Simulation summary

Sc2NbZn [P4/mmm, No. 123], (110) face, 6.5 Å film by HSE03 → DOS within ~0.2 eV of E_F 0.830 states/eV per atom
K5H3F2 [C2/m, No. 12] by SevenNet-0+D3(BJ) (machine-learned potential) → minimum optical phonon frequency ω_min at the Γ point (imaginary modes negative) 77.48 cm⁻¹
Mo5Se8Te2, neutral Te vacancy defect (site 2 of 2) in a sheet, 30-atom cell by r2SCAN (remark: doubtful) → VBM depth below vacuum 5.27 eV
FeAuSb4 [P21/c], (010) surface, 12.8 Å film by HSE06 (remark: doubtful) → vacuum work function 4.13 eV
Ti2MoAl3 [Cmmm, No. 65] by r2SCAN → DOS within ~0.2 eV of E_F 0.673 states/eV per atom
NiAs-type magnesium telluride, (11-20) face, 12.5 Å film by HSE12s → VBM depth below vacuum 6.22 eV
BaAg2TiF8 [P2/m, No. 10], Ga replacing Ti, 1 in 4 by r2SCAN → a-axis lattice constant 4.556 Å, cell parameter along the b axis 7.534 Å, c 5.427 Å, mean dopant–neighbour distance over the 6 closest atoms 1.908 Å, relative variation of the volume per atom -1.874 %
A15 V3Sn, Pd replacing Sn, 1 in 8 by HSE06 → substitution energy E_sub 0.50 eV
KRhSe2 [R-3m, No. 166], (11-20) face, 9.6 Å film by r2SCAN → E_surf 0.70 J/m²
ZrTi3V2Si6 [Pm, No. 6], neutral antisite Zr on the vanadium sublattice (next to 8 Si, 2 Ti and 2 V), 24-atom cell by rMS-RPBEl → DOS within ~0.4 eV of E_F 0.592 states/eV per atom
MgCdZn2Te4 [P3m1, No. 156], Bi replacing Te (next to 4 Zn), 1 in 16 by PET-OMat-S (machine-learned potential) → substitution energy E_sub 1.60 eV
Sr11Ca [P4/mmm, No. 123], neutral Sr self-interstitial, 24-atom cell by SCAN+rVV10 → DOS within ~0.4 eV of E_F 1.235 states/eV per atom
chalcopyrite silver indium diselenide, (110) face, 6.4 Å film by PBEsol → electron affinity χ 4.38 eV
TiRhCu [I4mm], (110) surface, 4.4 Å film by PBEsol → E_surf 1.98 J/m²
MnTa2F12 [P-1, No. 2] by HSEsol → calculated VBM–CBM gap 5.31 eV
YCo2BGe, film, in (100) orientation,, about 7 Å thick (on the ordered crystal's own axes), with Ni for the outermost Co by HSE12 → vacuum work function 3.54 eV